Within r2SCAN on HSE06 geometries, a Be(Ga)-Ge(Ga) pair in β-gallium(III) oxide in C2/m, monoclinic (charge +1, spin 1/2, on the Ga site with 4 O at a mean 1.84 Å and the Ga site with 4 O at a mean 1.84 Å, about C1 symmetry, nucleus: Ga with 6 O at 1.91 to 2.09 Å, 2.09 Å from the atom with the most spin) is found to have a nuclear quadrupole coupling constant (NQCC) of gallium-69 of -18.0 MHz and a spin-up minus spin-down electron count in the atom's Voronoi cell of -0.007 electrons.